Computed values

Crystal & Symmetry & System & Functional & Remark & Result \\
\hline
tetragonal lanthanum gold gallium silicide (LaAu2GaSi) & P4/nmm & (100) slab, 8.7 Å film & HISS & - & work function 4.27 eV \\
monoclinic lithium calcium gallium nitride (LiCaGaN2) & P21/c & - & r2SCAN+D4 & - & volume per atom 11.6 Å³ per atom \\
Mg2Mo3O8 & P63mc & Sn substituting for Mg (6-fold site), 1 in 4 & PBEsol & doubtful: a label or description may not fit the structure that was computed & mean density of states in a window of roughly ±0.4 eV centred on EF 0.197 states/eV per atom \\
tetragonal ordered Hf0.5Zr0.5TaGe & I4mm & vanadium substituting for Ta, 1 in 10 & r2SCAN+SOC & doubtful: it includes the strain energy of another functional's geometry & ΔE_sub -0.19 eV \\